DFT results

According to r²SCAN+rVV10, a surface O atom (bonded to Al, and to W of the adsorbate; level with the adsorbate-free surface's top heavy atom) beside intact adsorbed WF6 on amorphous Al2O3 bearing 7.2 fluorine atoms per square nanometer (coverage 0.90 per nm²) (remark: one small patch, and a learned potential made the glass; the surface is metastable, as it has a lower form; a bond of the surface opens) has an O–Al bond length of 1.80 angstrom and a surface–adsorbate O–W bond length of 1.79 angstrom.

According to PBEsol ΔSCF on r²SCAN+rVV10 geometries, a surface Zn atom (bonded to 3 O, and to N of the adsorbate; 1.5 Å below the adsorbate-free surface's top heavy atom; one of 2 alike) beside intact adsorbed SiMe2(NMe2)2 on bare a-InGaZnO4 (coverage 0.86 per nm²) (remark: its lab check passed, but had no case like this; one small patch, and a learned potential made the glass) has a ΔE_B(Zn 2p3/2) relative to the substrate line of 0.32 eV.

At the r²SCAN+rVV10 level, one CO molecule on unsupported monolayer h-BN containing a four-vacancy cluster (one N site and its three first neighbors) with substitutional O at its 6 edge sites shows a ΔZPVE at the translocation transition state (free gas as reference) of 0.059 eV.

At the DLPNO-CCSD(T)/CBS//B3LYP-D4 plus ωB97M-V/SMD solvation level, the aqueous cleavage of the Si-Sn bond of SiH3-SnH3 (a cluster model of SiGeSn) by OH⁻ (3 further explicit waters, etchant at 1 mol/L, associative path) (remark: this method missed its lab check) shows a ΔG of the reactant complex vs. separated reactants (25 °C) of 33.7 kJ mol⁻¹, a relative Gibbs energy of TS1 (Si-O formation, 25 °C, separated reactants taken as zero) of 57.9 kJ mol⁻¹, a G(first intermediate, adduct) − G(separated reactants) at 25 °C of 42.8 kJ mol⁻¹, a relative free energy of TS2 at 25 °C (Si-Sn cleavage, separated reactants taken as zero) of 46.3 kJ mol⁻¹, a relative Gibbs energy ΔG of INT2 (bond cleaved, incoming group bound to the central atom, 25 °C, separated reactants as zero) of -22.7 kJ mol⁻¹ and a TS3 free energy referenced to the free reactants (H transfer, 25 °C) of 10.7 kJ mol⁻¹.

According to HSE, an interstitial manganese atom (Mn(i)) in silicon (net spin 5 μB at charge +2 and 4 μB at charge +1) (remark: such energies were too low in their lab check) has a vertical luminescence energy for conduction-band electron capture, initial defect charge +2 of 0.67 eV, a vertical absorption energy for exciting an electron from the defect at charge +1 to the conduction band of 0.83 eV, an E_em for hole capture at q = +1 (vertical, if radiative) of 0.31 eV and a vertical valence-band-to-defect transition energy, initial charge +2 of 0.47 eV.

According to ωB97M-V without VV10//ωB97X-D3(BJ), gaseous Ni(CO)2(OH2) (name: aquadicarbonylnickel) (remark: not checked against measurements) has an α_iso (static, electronic) of 9.98 Å3.

At the r²SCAN+rVV10 level, yttrium-doped wurtzite Al0.67Sc0.33N (16.7% of cation sites) (stress-free, one quasi-random Al24Sc16Y8N48 cell) shows an average Bader charge of Al of 2.48 e, an average Bader charge of Sc of 1.88 e, an average Bader charge of Y of 1.97 e and an average Bader charge of N of -2.20 e.

At the transition-state theory on RPBE//r²SCAN+rVV10 level, the reaction CH3(g) + H* → CH4(g) (abstraction by a radical) at a surface Si atom on H-covered (0001) face of 4H-SiC (0.98 nm² cell) (remark: r2SCAN+rVV10 missed its lab check on barriers) shows a log10(rate/s⁻¹) per free site from the gas at 1 Torr, 1100 °C of 3.5, a log10(rate/s⁻¹) per free site from the gas at 1 Torr, 1350 °C of 3.8 and a log10(rate/s⁻¹) per free site from the gas at 1 Torr, 1600 °C of 4.0.

According to r²SCAN+rVV10, the etch step (*O)2GeF2 + H2O(g) → (*O)GeF2(OH) + *OH (H2O breaking the Ge-O back bond; once the site has reacted with 1 HF; Ge in place of the reacting Si atom) on low-cristobalite SiO2(101) carrying 4.9 single silanol (≡Si–OH) sites per nm² (1.63 nm² cell) has a Ge-O distance at the transition state (a bond that the reaction forms) of 1.87 Å, a O-H distance at the transition state (a bond that the reaction forms) of 1.16 Å, a scissile O–H bond length in the transition structure of 1.28 angstrom, a scissile Ge–O bond length in the transition structure of 2.02 angstrom and a TS imaginary frequency (lower bound) of 765 cm⁻¹.

According to rev-vdW-DF2//r²SCAN+rVV10, the reaction [C2H3O2]* + Ru(EtCp)(NC4H4) → EtCp* + [C2H3O2]Ru(NC4H4)* (Ru(EtCp)(NC4H4) = (ethylcyclopentadienyl)(pyrrolyl)ruthenium) at a full inhibitor layer of acetic acid (bound by AcOH → C2H3O2* + ½ H2; 7.6 per nm²), less one molecule per cell, on bare Ru(0001) (1.57 nm² cell) (remark: not checked against measurements; from a constrained structure, not a true saddle) has an energy of the transition state with respect to the separated reactants of 4.66 eV and an activation energy from the adsorbed state of 5.18 eV.

At the r²SCAN+rVV10 level, C2H6 adsorbate on the clean (111) surface of rhodium (coverage 1.01 per nm², intact) shows a shortest adsorbate–surface H–Rh distance of 2.24 angstrom, a largest change in carbon-hydrogen bond length on adsorption of 0.018 angstrom and a largest-magnitude change in C-C bond length on adsorption (signed) of -0.006 angstrom.

At the r²SCAN on HSE06 geometries level, an yttrium substitutional on hafnium (Y(Hf)) in monoclinic hafnium oxide (charge 0, spin 1/2, about C1 symmetry, nucleus: Y with 7 O at 2.16 to 2.37 Å, part of the defect, 2.37 Å from the atom with the most spin) (remark: a lower, rearranged state exists) shows a Voronoi spin population of the atom of -0.005 electrons.

At the HSE06-D3(BJ)//r²SCAN+rVV10 level, the reaction SiCl2(g) → SiCl2* (addition to dangling bonds; the Si atom bridges the two sites) at neighbouring atoms of two dimers in one row (bare Ge and bare Ge) on unpassivated, adsorbate-free Ge(001) surface, 2×1 (2.56 nm² cell) (remark: not checked against measurements) shows an energy of reaction, from isolated reactants to product of -2.29 eV.

At the LAK on r²SCAN geometries level, a Ga atom (bonded to 4 O; 2.41 Å from the defect) at interstitial H (charge -1; as H on metal; nearest metals Zn at 1.7 Å, Zn at 1.9 Å, Ga at 2.4 Å, Ga at 3.2 Å and Zn at 3.3 Å) in a-GaZnO (Ga:Zn = 1:1) (remark: such values missed their lab check; a learned potential made the glass; usually not the lowest form at this charge) shows a ⁷¹Ga quadrupolar coupling constant C_Q of -16.4 MHz.

At the rev-vdW-DF2 level, CN adsorbed on Mo(321) (1.11 nm² cell) shows a WF at 9.9 per nm² of 5.93 eV, an average Bader charge per adsorbate at a coverage of 9.9 nm⁻² of -1.14 e, a WF at 10.8 per nm² of 6.26 eV and an average Bader charge per adsorbate at a coverage of 10.8 nm⁻² of -1.08 e.

At the scalar-relativistic PBE0 level, an isolated pair of neutral Ti and Se atoms (lowest electronic state found, head-on collision, by centre-of-mass energy) (remark: not checked against measurements) shows a distance of closest approach r_0 at E = 1000 eV of 0.540 angstrom and a distance of closest approach r_0 at E = 3000 eV of 0.3771 angstrom.